Relaxed structures from a DFT study of interstitial O near the interface of amorphous HfO2 on amorphous In3GaZn2O8

They can include metastable forms and reference structures, such as a clean host or a free molecule. Learned potentials proposed many of the starting structures, and made any amorphous part.

A periodic cell (Ga10Hf40In30O160Zn20), relaxed in r2SCAN:
260
Lattice="11 0 0 0 11 0 0 0 26.6804" pbc="T T T"
O 5.184 3.351 0.025
O 7.845 0.812 0.069
O 2.64 1.117 0.208
O 6.191 8.418 0.181
In 1.641 9.214 0.23
O 4.342 5.845 0.396
O 5.081 10.98 0.52
Ga 0.765 4.133 0.728
O 3.438 8.323 0.684
Zn 4.401 1.834 0.912
O 10.342 5.424 0.888
In 9.634 1.764 0.978
O 0.268 7.78 1.144
O 7.008 5.319 1.419
Zn 6.821 7.294 1.669
In 9.781 9.331 1.833
Zn 7.002 0.653 1.919
O 0.793 10.222 1.891
O 0.48 2.722 1.967
Zn 5.659 4.02 2.027
O 1.859 5.11 1.969
In 4.683 9.537 2.001
In 1.797 1.061 2.219
In 3.586 6.53 2.163
O 8.643 7.552 2.286
O 9.037 0.223 2.41
In 8.809 5.178 2.42
Ga 0.662 6.475 2.447
O 3.461 2.286 2.591
O 6.15 2.25 2.676
O 9.009 3.087 2.769
O 5.264 7.668 2.846
O 3.151 10.518 3.078
O 2.042 7.406 3.269
O 5.94 10.636 3.331
Zn 3.004 3.911 3.448
O 4.607 5.034 3.374
O 10.484 5.802 3.671
Zn 4.502 1.052 3.765
In 1.577 9.318 3.795
Zn 7.562 2.425 3.99
In 10.931 3.457 4.003
O 10.365 9.146 3.96
O 0.639 1.273 4.214
O 7.848 5.578 4.293
In 9.863 0.154 4.499
In 9.119 7.425 4.535
In 5.715 6.499 4.689
O 1.796 3.936 4.897
O 7.946 0.695 4.97
O 7.17 8.039 4.988
In 6.623 9.941 5.264
O 3.539 1.331 5.419
O 9.764 3.643 5.673
O 3.777 6.871 5.676
O 7.03 3.07 5.755
O 1.856 9.283 5.835
Ga 8.054 4.628 5.903
In 1.56 1.193 6.186
In 2.582 5.25 6.325
O 4.734 9.701 6.269
O 6.254 5.465 6.408
O 10.663 0.07 6.481
O 9.849 7.895 6.466
Ga 3.369 8.443 6.55
Ga 4.25 0.401 6.85
Zn 5.47 3.56 6.926
Zn 0.235 9.162 6.92
In 7.618 1.399 7.01
O 7.431 10.325 7.189
O 5.545 1.541 7.43
O 8.776 5.287 7.499
O 0.974 5.548 7.53
O 3.79 4.186 7.572
In 10.562 3.972 7.683
O 2.733 0.318 7.864
O 0.869 2.265 7.899
Ga 9.137 7.046 7.897
O 9.087 2.311 8.106
Zn 6.376 6.048 8.199
O 2.911 8.067 8.301
In 10.353 0.581 8.545
O 6.329 4.061 8.838
O 7.543 7.549 8.752
O 0.494 9.741 8.812
Zn 1.469 6.742 9.008
In 7.024 9.657 9.085
Zn 2.161 1.943 9.325
O 10.391 7.034 9.267
Zn 5.405 1.273 9.422
In 2.637 9.801 9.487
In 4.331 4.45 9.615
O 4.952 10.346 9.605
O 7.28 1.178 9.693
O 9.061 10.023 9.718
In 8.024 3.35 9.765
O 10.06 4.234 9.809
O 3.999 2.424 9.901
O 5.299 6.419 9.85
Ga 10.511 8.796 10.235
O 2.668 5.66 10.252
O 10.447 1.195 10.509
O 2.318 0.447 10.714
O 1.335 8.027 10.684
Ga 9.818 5.907 10.772
In 7.039 7.065 11.009
In 3.791 7.21 11.1
In 8.54 0.547 11.232
O 1.677 2.962 11.19
O 8.027 5.253 11.175
O 6.657 9.095 11.17
O 9.182 7.658 11.344
In 10.626 3.027 11.583
O 3.536 9.153 11.643
Ga 5.154 10.119 11.575
Zn 0.778 0.384 11.831
O 8.511 2.675 11.771
In 3.574 1.91 11.929
O 4.092 4.078 12.082
In 2.056 4.792 12.113
O 10.829 9.693 12.068
O 5.45 0.882 12.236
O 10.894 5.244 12.175
O 5.426 6.772 12.553
In 1.393 8.366 12.771
Zn 8.088 4.207 12.905
O 8.107 10.704 13.047
In 9.172 8.798 13.109
O 10.857 1.512 13.151
O 2.612 6.597 13.193
Ga 5.019 5.105 13.26
O 2.642 0.991 13.573
O 5.247 9.85 13.683
O 6.435 4.104 13.805
O 10.761 7.52 13.872
O 1.267 3.936 13.966
Zn 5.91 8.045 14
O 7.766 7.717 14.096
Hf 6.402 0.418 14.218
Zn 3.42 10.365 14.334
O 9.24 4.604 14.409
Hf 0.019 5.608 14.371
Zn 9.815 0.72 14.66
Hf 1.22 2.036 14.689
O 2.277 8.776 14.683
O 4.351 5.298 14.998
O 5.249 1.932 15.102
Hf 3.186 7.001 15.342
O 8.125 0.445 15.406
O 0.52 10.951 15.383
Zn 8.33 6.72 15.584
O 10.467 2.425 15.662
O 4.947 7.977 15.695
Hf 5.856 3.906 15.776
O 1.536 5.932 15.83
O 2.504 2.37 16.229
O 5.902 10.754 16.175
O 10.05 5.967 16.251
O 3.162 10.716 16.291
O 7.53 2.822 16.385
Hf 9.305 3.873 16.418
O 6.974 5.469 16.396
Hf 1.404 9.75 16.667
Hf 4.388 1.196 16.845
O 7.706 7.949 17.075
Hf 5.878 8.944 17.216
Hf 7.854 0.933 17.326
O 2.564 7.838 17.303
O 4.683 3.423 17.354
O 10.855 8.301 17.378
O 0.204 4.126 17.579
Hf 0.701 6.429 17.649
O 9.549 10.692 17.683
Hf 2.091 3.323 17.91
O 9.303 2.092 18.247
O 8.688 4.668 18.205
O 5.995 1.28 18.296
Hf 7.127 6.025 18.365
O 5.365 7.395 18.444
Hf 9.108 8.816 18.359
O 4.564 9.92 18.54
O 7.298 10.045 18.537
O 1.355 10.682 18.478
O 3.419 1.875 18.682
O 2.243 5.197 18.713
O 0.949 2.158 19.123
Hf 10.556 0.577 19.242
Hf 3.643 8.168 19.34
Hf 5.287 2.983 19.431
Hf 10.12 3.693 19.411
O 6.047 4.799 19.37
O 10.733 5.904 19.494
O 8.392 7.194 19.52
O 1.535 7.736 19.741
O 10.09 9.478 20.024
Hf 2.577 0.663 20.105
Hf 6.007 10.737 20.062
O 6.887 2.362 20.47
Hf 1.595 5.799 20.624
O 3.674 6.602 20.64
O 4.583 1.033 20.744
O 9.884 1.967 20.709
O 8.767 4.504 20.71
O 2.8 9.693 20.74
O 5.204 9.093 20.934
O 0.717 0.19 21.011
O 0.532 4.046 21.016
O 4.343 3.663 21.13
Hf 9.377 6.336 21.137
Hf 0.797 9.084 21.207
O 7.462 10.677 21.418
O 2.36 1.952 21.704
Hf 7.575 3.42 21.94
O 0.177 6.985 21.904
Hf 0.385 2.196 22.08
O 8.152 7.633 22.12
Hf 4.459 5.47 22.167
O 6.478 5.12 22.366
O 2.339 5.598 22.525
Hf 4.048 9.091 22.61
Hf 4.196 2.143 22.667
Hf 8.341 9.551 22.686
O 10.349 9.454 22.811
O 2.089 8.511 22.852
O 4.126 0.034 23.127
O 8.899 5.34 23.082
O 5.046 7.271 23.134
O 6.258 2.335 23.224
O 8.933 2.566 23.264
O 0.47 0.866 23.698
O 4.16 4.08 23.659
Hf 7.237 6.561 23.689
O 0.493 3.332 23.793
Hf 1.401 6.819 23.802
O 7.253 8.652 24.238
O 8.68 10.863 24.346
O 3.247 1.896 24.535
Hf 9.784 4.126 24.508
Hf 7.548 1.655 24.636
Hf 10.793 10.281 24.684
O 4.224 9.133 24.771
O 6.089 0.242 24.893
O 10.983 5.811 24.899
O 2.949 6.424 25.017
O 5.816 5.831 25.079
O 0.408 8.293 25.202
O 1.901 10.434 25.206
Hf 3.951 0.081 25.275
Hf 1.274 1.883 25.356
O 8.054 3.406 25.521
O 8.376 6.278 25.457
Hf 3.861 4.429 25.607
Hf 4.631 7.409 25.702
Hf 7.257 9.867 25.885
O 10.605 3.091 26.208
O 2.092 3.746 26.167
Hf 10.041 7.043 26.233
O 10.837 0.56 26.297
Zn 6.947 4.768 26.262
O 9.146 9.056 26.442

A periodic cell (Ga20Hf80In60O321Zn40), relaxed in HSE06:
521
Lattice="11 11 0 -11 11 0 0 0 26.6804" pbc="T T T"
In 1.747 9.165 0.245
In -9.202 9.259 0.21
O 4.199 5.556 0.342
O 4.36 16.767 0.322
O -5.821 10.864 0.505
O 5.055 11.012 0.512
O -5.982 15.385 0.507
O 3.495 8.153 0.708
O -7.487 8.264 0.725
Ga 0.865 4.072 0.768
Ga 0.831 15.066 0.769
O -0.465 5.371 0.938
O -0.475 16.396 0.945
In -1.377 1.836 0.96
In -1.388 12.827 0.951
O 0.437 7.739 1.104
Zn -5.832 12.745 1.122
Zn 5.077 12.871 1.104
O 0.532 18.746 1.062
O -3.96 5.282 1.44
Zn -4.068 7.368 1.459
Zn 6.99 7.526 1.521
O -3.549 9.609 1.534
O 7.451 9.656 1.476
O -2.111 7.319 1.577
O -3.877 16.463 1.559
O -2.036 18.417 1.586
In -1.38 9.389 1.792
In -1.34 20.441 1.776
O 0.733 21.198 1.849
O 0.621 2.584 1.922
In 4.843 9.492 1.917
O 0.703 10.171 1.869
In -9.076 11.944 1.897
In 1.901 11.905 1.872
O 0.611 13.562 1.909
O 1.967 5.057 1.994
In -6.13 9.472 1.991
O 1.96 16.043 1.978
In 3.682 17.498 2.103
In 3.646 6.529 2.2
Zn -3.754 11.374 2.323
Zn 7.217 11.396 2.311
In -2.092 5.249 2.357
Ga 0.726 6.434 2.408
O -7.381 13.121 2.395
O 3.554 13.117 2.415
O -4.498 13.313 2.443
Zn -5.047 15.168 2.387
In -2.028 16.3 2.428
Ga 0.781 17.466 2.401
O -1.747 11.414 2.485
O 9.245 11.418 2.484
O 6.456 13.27 2.509
Zn 5.948 15.115 2.461
O -1.815 3.194 2.776
O -5.607 7.592 2.785
O 5.368 7.632 2.784
O -1.802 14.219 2.792
O -7.879 10.405 2.906
O 3.107 10.373 2.882
Zn 3.075 3.779 3.265
O 2.081 7.355 3.305
Zn 3.033 14.784 3.267
O 2.163 18.36 3.275
O 4.628 5.045 3.466
O 5.756 10.686 3.528
O 4.609 16.009 3.456
O -5.23 10.712 3.557
O -0.503 5.947 3.673
In 1.509 9.261 3.693
O -0.45 17.035 3.684
In 1.541 20.249 3.68
Zn 4.185 11.807 3.83
O -0.755 9.09 3.885
Zn -6.805 11.823 3.855
O -0.708 20.13 3.885
In 0.026 3.351 4.006
Zn 7.773 13.433 3.973
Zn -3.236 13.451 3.957
In 0.028 14.291 4.014
O -3.102 5.617 4.246
O 0.664 1.281 4.319
O 0.66 12.233 4.317
O -3.041 16.66 4.3
In -1.079 11.103 4.534
In 9.941 11.131 4.535
O 1.887 3.971 4.746
In -5.239 6.565 4.679
In 5.793 6.58 4.676
In -1.774 7.376 4.671
In -1.739 18.428 4.684
O 7.29 8.121 4.83
O 1.863 14.958 4.76
O -3.73 8.088 4.887
O -3.009 11.681 4.933
O 7.999 11.671 4.939
In -4.379 9.929 5.33
In 6.612 9.941 5.311
O -7.536 12.309 5.511
O 3.457 12.28 5.497
O -1.185 3.666 5.64
O -1.17 14.664 5.649
O 3.828 6.905 5.668
O -9.159 9.294 5.736
O 1.831 9.312 5.743
O -3.92 14.104 5.677
O 7.074 14.088 5.686
O 3.827 17.892 5.689
Ga -2.899 4.644 5.857
Ga -2.877 15.65 5.872
In 2.609 5.252 6.21
In 2.599 16.241 6.214
O -6.272 9.702 6.323
O 4.73 9.696 6.32
In -9.477 12.107 6.262
In 1.52 12.064 6.262
O -4.676 5.502 6.361
O -4.671 16.516 6.364
Ga -7.662 8.46 6.513
Ga 3.335 8.463 6.508
O -0.379 10.999 6.538
O 10.641 11.017 6.539
O -1.104 7.895 6.551
O -1.101 18.924 6.573
Ga -6.748 11.398 6.92
Ga 4.253 11.392 6.913
In -3.381 12.425 6.945
Zn -5.482 14.6 6.876
Zn 5.512 14.59 6.88
Zn 0.303 9.144 6.983
In 7.617 12.415 6.957
Zn 0.324 20.162 6.984
O -3.569 10.361 7.204
O 7.418 10.353 7.197
O -5.437 12.572 7.395
O 5.557 12.567 7.397
O 3.84 4.259 7.492
O -2.181 5.289 7.456
O 1.025 5.489 7.474
O 3.834 15.25 7.495
O -2.171 16.287 7.474
O 1.024 16.489 7.482
In -0.422 3.954 7.667
In -0.412 14.945 7.672
O 0.847 2.233 7.926
Ga -1.854 7.022 7.943
O -8.27 11.273 7.916
O 2.734 11.261 7.915
O 0.845 13.212 7.918
Ga -1.848 18.024 7.949
O -1.926 2.298 8.067
O -1.927 13.296 8.068
Zn -4.639 6.045 8.178
O 2.803 8.096 8.238
Zn -4.638 17.047 8.181
O 2.805 19.102 8.244
In -0.711 11.558 8.573
In 10.297 11.565 8.573
O -3.464 7.541 8.738
O 7.539 7.541 8.74
O -4.666 15.074 8.812
O 6.332 15.073 8.814
O 0.471 9.746 8.867
O 0.476 20.756 8.872
Zn 1.471 6.7 8.97
Zn 1.474 17.705 8.972
In -3.969 9.65 9.087
In 7.029 9.648 9.084
O -0.589 7.001 9.288
O -0.585 18.004 9.292
Zn -5.575 12.319 9.414
Zn 5.42 12.314 9.416
Zn -8.872 12.918 9.366
Zn 2.128 12.909 9.358
In 4.301 4.456 9.54
In -8.388 9.773 9.531
In 2.609 9.765 9.529
In 4.3 15.454 9.543
O -5.98 10.386 9.569
O 5.018 10.38 9.571
In -2.98 3.347 9.746
O -1.967 10.027 9.736
O 9.032 10.03 9.731
O -3.709 12.244 9.727
O 7.289 12.243 9.719
In -2.977 14.346 9.744
O -0.968 4.221 9.791
O -5.738 6.409 9.831
O 5.262 6.41 9.83
O -0.963 15.216 9.793
O -7.017 13.447 9.89
O 3.98 13.443 9.886
O 2.654 5.638 10.247
O 2.654 16.639 10.244
Ga -0.501 8.783 10.26
Ga -0.501 19.788 10.258
O -0.583 1.187 10.523
O -0.582 12.182 10.521
O 1.325 8.017 10.714
O -8.687 11.435 10.746
O 2.31 11.428 10.741
O 1.326 19.023 10.711
Ga -1.206 5.889 10.778
Ga -1.204 16.889 10.774
In -4.005 7.04 10.99
In 6.998 7.041 10.987
In 3.764 7.167 11.13
In 3.763 18.167 11.132
O 1.642 2.95 11.19
O -2.997 5.256 11.164
O -4.355 9.06 11.157
O 6.643 9.059 11.157
In 8.515 11.57 11.248
O 1.643 13.946 11.18
O -2.995 16.256 11.159
O -1.841 7.648 11.322
In -2.484 11.57 11.253
O -1.842 18.649 11.32
O -7.425 9.135 11.525
O 3.571 9.134 11.532
Ga -5.837 10.117 11.533
Ga 5.16 10.118 11.533
In -0.397 3.017 11.583
In -0.395 14.013 11.581
O -2.493 2.694 11.766
Zn -10.249 11.373 11.848
Zn 0.751 11.369 11.848
O -2.491 13.694 11.765
In -7.442 12.908 11.925
In 3.553 12.906 11.921
O 4.034 4.056 12.114
In 2.024 4.77 12.109
O -0.206 9.672 12.082
O 4.038 15.054 12.106
In 2.025 15.766 12.1
O -0.209 20.676 12.078
O -0.132 5.221 12.168
O -5.58 11.87 12.222
O 5.418 11.875 12.215
O -0.132 16.22 12.162
O -5.605 6.742 12.546
O 5.397 6.743 12.542
In 1.311 8.308 12.786
In 1.306 19.308 12.78
Zn -2.962 4.199 12.903
Zn -2.96 15.2 12.898
O -2.941 10.691 13.031
O 8.054 10.692 13.024
In -1.891 8.785 13.078
In -1.891 19.788 13.074
O -0.176 1.509 13.158
O 2.591 6.585 13.172
O -0.183 12.503 13.155
O 2.583 17.579 13.159
Ga 4.965 5.093 13.27
Ga 4.965 16.088 13.268
O -8.38 12.007 13.57
O 2.61 12 13.561
O -5.801 9.847 13.673
O 5.198 9.856 13.668
O -4.614 15.095 13.793
O 6.386 15.093 13.801
O -0.313 7.482 13.857
O 1.22 14.915 13.937
O -0.315 18.479 13.855
O 1.227 3.93 13.958
Zn -5.142 8.038 13.992
Zn 5.863 8.048 13.975
O -3.28 7.734 14.096
O 7.722 7.741 14.095
Hf -4.647 11.408 14.211
Hf 6.353 11.419 14.206
Zn -7.631 10.364 14.331
Zn 3.37 10.363 14.33
O -1.807 4.586 14.414
Hf -0.036 5.575 14.374
O -1.812 15.587 14.412
Hf -0.038 16.566 14.358
O -8.769 8.769 14.628
Hf 1.188 2.027 14.685
O 2.225 8.765 14.652
Zn -1.226 11.738 14.695
Zn 9.788 11.728 14.703
Hf 1.182 13.023 14.684
O 4.317 5.306 15.007
O 4.309 16.301 15.002
O -5.789 12.928 15.092
O 5.202 12.93 15.092
Hf 3.129 6.997 15.345
Hf 3.112 17.995 15.334
O -10.511 10.946 15.39
O 0.48 10.954 15.388
O -2.936 11.459 15.392
O 8.068 11.466 15.384
Zn -2.723 6.729 15.582
Zn -2.711 17.73 15.572
O -0.557 2.439 15.669
O -6.126 7.974 15.686
O 4.885 7.983 15.669
O -0.565 13.444 15.667
O 1.476 5.926 15.827
Hf -5.172 14.902 15.764
Hf 5.811 14.907 15.773
O 1.475 16.884 15.801
O -1.006 5.957 16.248
O -5.148 10.767 16.187
O 5.859 10.773 16.18
O -8.54 13.389 16.23
O 2.451 13.381 16.23
O -0.998 16.954 16.243
O -7.885 10.716 16.295
O 3.109 10.725 16.284
Hf -1.751 3.865 16.432
O -4.069 5.467 16.388
O -3.518 13.814 16.394
O 7.475 13.819 16.384
Hf -1.749 14.875 16.438
O -4.04 16.451 16.381
Hf -9.633 9.733 16.68
Hf 1.36 9.75 16.673
Hf -6.67 12.223 16.838
Hf 4.333 12.22 16.842
O 7.633 7.943 17.067
O -3.377 7.957 17.066
Hf -5.211 8.942 17.21
Hf 5.806 8.944 17.199
O 2.423 18.822 17.21
O 2.49 7.846 17.277
Hf -3.225 11.926 17.32
Hf 7.771 11.93 17.311
O -6.328 14.405 17.334
O 4.653 14.395 17.338
O -0.215 8.302 17.378
O -0.223 19.296 17.385
O 0.123 4.129 17.595
Hf 0.627 6.427 17.649
O 0.125 15.12 17.601
Hf 0.643 17.424 17.62
O -1.539 10.702 17.669
O 9.454 10.699 17.672
Hf 1.997 3.33 17.909
Hf 2.004 14.324 17.908
O -1.77 2.097 18.24
O -2.376 4.674 18.207
O -2.368 15.67 18.224
Hf -1.97 8.827 18.344
O -5.071 12.278 18.316
O 5.934 12.281 18.318
O -1.769 13.088 18.268
Hf -3.921 17.037 18.345
Hf -1.966 19.82 18.349
Hf -3.929 6.034 18.353
O 5.298 7.404 18.424
O -5.693 7.414 18.464
O 4.486 9.913 18.52
O -3.791 10.041 18.534
O 7.209 10.033 18.52
O -9.728 10.684 18.474
O 1.278 10.692 18.468
O -6.514 9.908 18.552
O 2.161 5.196 18.712
O -7.65 12.906 18.667
O 3.351 12.9 18.676
O 2.175 16.193 18.701
O 0.876 2.147 19.114
O 0.883 13.149 19.133
Hf -0.537 0.586 19.228
Hf -0.527 11.58 19.237
O -5.018 15.829 19.337
O 5.972 15.811 19.318
Hf -0.969 3.705 19.432
Hf 3.587 8.168 19.354
Hf -5.762 14.016 19.415
Hf 5.23 14.002 19.447
Hf -0.953 14.693 19.441
O -0.33 5.894 19.503
O -2.664 7.211 19.498
Hf -7.337 8.181 19.49
O -0.305 16.906 19.504
O -2.656 18.196 19.499
O 1.483 7.741 19.744
O 1.549 18.755 19.782
O -0.986 9.517 19.991
Hf -5.109 10.723 20.042
Hf 5.893 10.71 20.03
O -0.983 20.493 19.999
Hf -8.537 11.691 20.065
Hf 2.494 11.684 20.081
O -4.196 13.431 20.502
O 6.817 13.441 20.509
Hf 1.512 5.807 20.642
O 3.611 6.593 20.626
Hf 1.542 16.801 20.63
O -1.195 1.971 20.7
O -2.309 4.527 20.724
O 2.711 9.722 20.729
O 4.509 12.047 20.718
O -6.513 12.052 20.715
O -1.177 12.963 20.735
O 3.648 17.54 20.669
O -8.3 9.763 20.789
O -2.285 15.505 20.751
O 5.073 9.048 20.906
O 0.465 4.019 21.035
O -5.963 9.059 20.954
O -10.394 11.21 20.997
O 0.64 11.205 21.002
O 0.493 15.014 21.026
Hf -1.715 6.37 21.142
O -6.744 14.719 21.085
Hf -1.689 17.35 21.133
Hf 0.692 9.093 21.2
O 4.313 14.701 21.165
Hf 0.705 20.095 21.204
O -3.708 10.633 21.409
O 7.325 10.647 21.381
O 2.307 12.944 21.704
O -8.742 12.957 21.674
O 0.095 7.011 21.867
O 0.113 17.997 21.88
Hf -3.529 14.467 22.002
Hf 7.478 14.494 21.99
Hf 0.284 2.171 22.075
O -2.959 7.631 22.116
Hf 0.339 13.165 22.068
O -2.957 18.617 22.089
Hf 4.394 5.525 22.168
Hf 4.398 16.507 22.263
O -4.585 5.223 22.389
O -4.592 16.205 22.39
O 2.274 5.678 22.54
O 2.255 16.637 22.536
Hf 3.9 9.156 22.577
Hf -6.884 13.176 22.556
Hf -7.121 9.196 22.681
Hf 8.202 9.53 22.666
Hf -2.806 9.551 22.72
Hf 4.152 13.162 22.652
O 1.96 8.594 22.822
O -0.79 9.428 22.805
O -0.785 20.402 22.799
O 1.962 19.575 22.852
O -2.132 5.369 23.071
O 4.192 11.049 23.105
O -2.133 16.381 23.09
O 4.803 7.358 23.25
O -6.865 11.125 23.152
O -4.869 13.343 23.209
O -2.125 2.631 23.282
O -6.227 7.409 23.292
O 6.185 13.365 23.261
O -2.23 13.65 23.385
O 4.077 4.085 23.572
O 4.024 15.05 23.646
O 0.567 0.691 23.71
O 0.594 11.694 23.717
O 0.388 3.27 23.819
Hf -3.708 6.575 23.817
Hf 1.345 6.9 23.844
O 0.359 14.251 23.816
Hf -3.718 17.583 23.771
Hf 1.348 17.855 23.826
O 8.612 10.911 24.242
O -3.649 8.593 24.318
O 7.273 8.633 24.269
O -2.38 10.948 24.279
O -7.877 12.975 24.491
Hf -1.313 4.246 24.576
O 3.188 12.826 24.558
Hf -1.351 15.211 24.598
Hf -0.509 10.285 24.704
Hf 7.532 12.701 24.672
Hf -0.494 21.246 24.687
O 3.826 9.205 24.819
O -4.814 11.005 24.818
Hf -3.635 12.725 24.763
O -0.06 5.914 24.92
O -7.194 9.279 24.894
O 6.14 11.189 24.93
O -0.061 16.907 24.918
O -5.242 5.801 24.981
O 5.815 5.84 25.046
O 2.82 17.326 25.049
O 2.76 6.49 25.111
Hf 1.103 1.921 25.248
O 0.565 8.524 25.236
Hf 4.131 11.127 25.248
Hf 1.145 12.93 25.241
O 0.6 19.519 25.236
Hf -6.78 11.287 25.269
O -2.975 3.489 25.509
O -2.552 6.165 25.495
Hf 4.507 7.367 25.496
Hf -7.049 14.796 25.499
O -2.545 17.234 25.495
Hf -6.492 7.424 25.587
O -3.051 14.531 25.592
Hf 3.846 15.349 25.613
O -5.78 13.235 25.89
Hf -3.725 9.857 26.117
Hf 7.285 9.882 26.075
O -0.151 0.565 26.197
O -0.411 3.13 26.221
O -0.15 11.613 26.203
O -0.435 14.146 26.224
O -1.697 20.149 26.199
O 2.172 3.455 26.304
Zn -4.255 4.692 26.31
O -1.694 9.148 26.251
O 2.146 14.521 26.27
Hf -0.962 7.11 26.372
O 5.254 14.176 26.397
Zn -3.982 16.015 26.379
Hf -0.904 18.136 26.383
O 2.387 11.221 26.487
O -8.564 11.349 26.492
O -4.901 8.214 26.573
O 6.025 8.301 26.599
O 7.956 11.945 26.629
O -3.096 11.931 26.671
